* TiAl3-type Pd3In (space group I4/mmm, No. 139), Sb on the Pd site (site 2 of 2), 4.17% Sb-doped: hybrid DFT (HSE06) electronic density of states near the Fermi level (within about 0.4 eV) 0.293 states/eV per atom
* AlB2-type VB2 (space group P6/mmm), neutral N interstitial, 24-atom cell: DFT (LDA) electronic density of states near the Fermi level (within about 0.4 eV) 0.412 states/eV per atom
* orthorhombic Sr2AgCu3As4 (space group C222, No. 21), Li on the Cu site (4-fold site), 1 out of 9: HISS electronic density of states near the Fermi level (within about 0.4 eV) 0.226 states/eV per atom
* TiWN (space group I41md), S substituting for N, 1 in 10: DFT (PBEsol) electronic density of states near the Fermi level (within about 0.4 eV) 0.567 states/eV per atom